formula, space group, case, theory, remark, result
ZrSnTe (zirconium tin telluride), "P4/nmm, no. 129", Cu in dilute solid solution, r2SCAN, it replaces Sn, solution energy E_sol at solute saturation 0.21 eV; misfit volume ΔV -14.4 Å³ per solute atom
BaFe₂(P₂O₇)₂, "P1̄, no. 2", -, r2SCAN+U, -, E above hull 0.0 meV per atom; theoretical density 3.49 g/cm^3
InGaZnO₄ (indium gallium zinc oxide), "P2/m, no. 10", "O-site F adjacent to Ga-site Al (F_O–Al_Ga), ordered alloy structure", PBE0, -, "binding energy of the complex (Al_Ga⁰ + F_O¹⁺ → (Al_Ga–F_O)¹⁺, energy released on pairing) 0.08 eV"
LiCe₂Br₆ (lithium cerium bromide), "C2/m, no. 12", -, r2SCAN+rVV10, -, site-resolved magnetic moment (Ce) 1.33 Bohr magnetons
chalcopyrite AgGaSe₂, -, Ag-on-Ga antisite defect (Ag_Ga), r2SCAN with HSE06 band edges, further charges may be stable, number of singly occupied orbitals in the 0 charge state 2; number of singly occupied orbitals in the -1 charge state 1; number of singly occupied orbitals in the -2 charge state 0.00
Ba₂HfO₄ (barium hafnium oxide), "I4/mmm, no. 139", "H in an interstitial position (Hᵢ), in the growth environment that most promotes this defect", r2SCAN with HSE06 band edges, -, defect formation energy at mid-gap 0.84 eV
wurtzite GaN, P63mc, B on Ga's site next to Be on Ga's site, r2SCAN, -, acceptor level (1−/0) above E_v 0.41 eV
211 MAX phase V₂AlC, -, "(0001) surface plane, outermost layer V, subsurface C and, on the other side, outermost layer Al, subsurface V", r2SCAN, -, average surface energy 2.50 J/m2; mean tensile surface stress averaged over in-plane directions 1.0 N/m
polar orthorhombic HfO₂, "Pca2₁, no. 29", H in an interstitial position adjacent to a Hf-site vacancy (Hᵢ–V_Hf), HSE06, the host may rearrange around v_Hf–H_i(+1); v_Hf(0) can rearrange into a lower defect; the host may rearrange around v_Hf(0); v_Hf can rearrange into a lower defect, "binding energy of the complex (V_Hf⁰ + Hᵢ¹⁺ → (V_Hf–Hᵢ)¹⁺, energy released on pairing) 1.37 eV"
Al2SiO4F2, Pnma, "(100) surface, ending in half a plane of O2F4 over 2 Al, from the bulk band edges", r2SCAN, -, valence band maximum below the vacuum level 10.56 eV
Er₂Rh₃Si (erbium rhodium silicide), "R3̄m, no. 166", "(011̄2) surface plane, outermost layer RhSi, subsurface Er", r2SCAN, -, work function 4.14 eV
Sn₂O(CN₂), "Pccn, no. 56", O-on-N antisite defect (O_N), r2SCAN with HSE06 band edges, -, transition level (1−/1+) above E_v 1.41 eV; transition level (1−/1+) below E_c 0.59 eV